First-principles data

Hg2ReO5 (space group P-1, No. 2) was studied in r2SCAN+rVV10, where its E_f equals -1.19 eV atom⁻¹.
Within DFT-r2SCAN, Zr4TlC3 (space group R-3m, No. 166) is found to have an E_f of -0.89 eV atom⁻¹.
Ta2Ru (space group I4/mmm, No. 139) was studied in DFT-r2SCAN, where its E_f equals -0.34 eV atom⁻¹.
Al2Te2Se (space group Cc, No. 9) was studied in r2SCAN+rVV10, where its E_f equals -0.67 eV atom⁻¹.